[SG4] K2 S1 Sn1 Te2 [P3m1]: formation energy = -0.53 eV per atom
[MACE-MPA-0 (machine-learned potential)] ordered Rb₀.₂₅K₀.₇₅CuO [Imm2]: shear modulus (Hill average) = 8.26 GPa, Young's modulus (Hill average) = 22.53 GPa, highest zone-centre vibration of the computed cell = 595.6 cm⁻¹, energy of mixing from KCuO and RbCuO in the Cmcm structure = 4.520 meV/atom, Poisson's ratio (Hill average) = 0.363, longitudinal speed of sound in a polycrystal = 3.485 km/s
[DFT-r2SCAN] Ge1 O6 Se2 [P2₁/c], +1% (100) biaxial strain, out-of-plane dimension fixed: lowest optical phonon at the zone centre (negative if imaginary) = 76.73 cm⁻¹, mean electronic relative permittivity = 3.292, long-wavelength refractive index (mean over directions) = 1.814
[optB86b-vdW] double perovskite La₂FeCoO₆ [R3̄] (remark: doubtful: it includes the strain energy of another functional's geometry): formation energy = -2.61 eV per atom
[DFT-r2SCAN] Ni3 Sc2 Y1 [P4/mmm]: resistivity from phonons at 300 K (in the basal plane) = 11.40 μΩ cm, resistivity from phonons at 300 K (along c) = 15.75 μΩ cm, electron-phonon coupling constant λ = 0.331, electrons' mean free path at 300 K = 6.887 nm
[DFT-HSE06] Ba1 C2 Mg1 O6 [R3̄]: lattice constant a = 5.016 Å, lattice constant c = 17.01 Å, density = 3.785 g/cm³, mean distance to the nearest neighbour = 1.509 Å [expt.: Ba1 C2 Mg1 O6 (norsethite): density 3.84 g/cm³ (calculated from X-ray cell)]
[DFT-HSE06] Al1 Ni6 Zr1 [P4/mmm], 16 GPa: volume = 11.0 Å³ per atom
[DFT-HSE06] Nb1 Sn2 [I4/mcm]: density of states within about 0.2 eV of the Fermi level = 0.499 states/eV per atom